Co2NiSi6 (I4/mmm), (100) surface, 7.5 Å film by PW91 → WF 5.05 eV